Simulation summary

DFT-r2SCAN gives PdFe3B2 (space group P-1) a V/N of 10 Å3/atom.
DFT-r2SCAN gives MgIr2Al (space group Fm-3m) a formation energy per atom of -0.8 eV atom⁻¹.